Formula & Space group & Functional & Remark & Result \\
\hline
Ga$_7$Al$_5$ & C2/m, monoclinic & r2SCAN & - & single-crystal elastic constant C46 0.5 GPa \\
VMoRhPt & Pmmm, orthorhombic & r2SCAN & - & single-crystal elastic constant C11 392 GPa; single-crystal elastic constant C12 248 GPa; single-crystal elastic constant C13 185 GPa; single-crystal elastic constant C22 400 GPa; single-crystal elastic constant C23 185 GPa; single-crystal elastic constant C33 468 GPa \\
LaYSb & P4/nmm & r²SCAN+rVV10 & - & single-crystal elastic constant C11 94.2 GPa; single-crystal elastic constant C12 46.6 GPa; single-crystal elastic constant C13 36.6 GPa; single-crystal elastic constant C33 120 GPa; single-crystal elastic constant C44 28.1 GPa; single-crystal elastic constant C66 40.1 GPa \\
Ba$_7$In(BO$_3$)$_6$ & R$\bar{3}$, rhombohedral & r2SCAN & - & single-crystal elastic constant C11 89.5 GPa; single-crystal elastic constant C12 36.7 GPa; single-crystal elastic constant C13 53.1 GPa; single-crystal elastic constant C33 135 GPa; single-crystal elastic constant C44 28.8 GPa; single-crystal elastic constant C14 -5.3 GPa \\
Cu$_2$MnSnSe$_2$S$_2$ & C2, monoclinic & r2SCAN & - & single-crystal elastic constant C46 -1.2 GPa \\
La4Co3CrO12 & P-1 & r²SCAN+U & - & single-crystal elastic constant C11 311 GPa; single-crystal elastic constant C12 127 GPa; single-crystal elastic constant C13 86.1 GPa; single-crystal elastic constant C22 325 GPa; single-crystal elastic constant C23 134 GPa; single-crystal elastic constant C33 298 GPa \\
CaC$_{18}$ & P$\bar{6}$2m, hexagonal & r²SCAN+rVV10 & - & single-crystal elastic constant C11 956 GPa; single-crystal elastic constant C12 133 GPa; single-crystal elastic constant C13 8.2 GPa; single-crystal elastic constant C33 58.4 GPa; single-crystal elastic constant C44 1.8 GPa \\
Y$_2$Ga$_7$ & P$\bar{3}$m1, trigonal & r2SCAN & - & single-crystal elastic constant C11 114 GPa; single-crystal elastic constant C12 61.0 GPa; single-crystal elastic constant C13 51.8 GPa; single-crystal elastic constant C33 156 GPa; single-crystal elastic constant C44 44.7 GPa; single-crystal elastic constant C14 -17.8 GPa \\
Mg5RhPt4 & P4/mmm & r2SCAN & elastically unstable & single-crystal elastic constant C11 98.2 GPa; single-crystal elastic constant C12 179 GPa; single-crystal elastic constant C13 111 GPa; single-crystal elastic constant C33 204 GPa; single-crystal elastic constant C44 83.8 GPa; single-crystal elastic constant C66 89.3 GPa \\
Sr$_4$GaSi$_3$ & Pmm2, orthorhombic & r2SCAN & - & single-crystal elastic constant C11 97.4 GPa; single-crystal elastic constant C12 23.4 GPa; single-crystal elastic constant C13 18.3 GPa; single-crystal elastic constant C22 86.7 GPa; single-crystal elastic constant C23 24.2 GPa; single-crystal elastic constant C33 73.7 GPa \\
Mg$_5$AuGa$_2$ & Pbam, orthorhombic & r2SCAN & - & single-crystal elastic constant C44 28.8 GPa; single-crystal elastic constant C55 27.6 GPa; single-crystal elastic constant C66 12.7 GPa \\
CaMg$_2$Ag$_2$Sn$_2$ & R$\bar{3}$m, rhombohedral & r2SCAN & - & single-crystal elastic constant C11 117 GPa; single-crystal elastic constant C12 36.9 GPa; single-crystal elastic constant C13 20.6 GPa; single-crystal elastic constant C33 75.8 GPa; single-crystal elastic constant C44 21.0 GPa; single-crystal elastic constant C14 13.4 GPa \\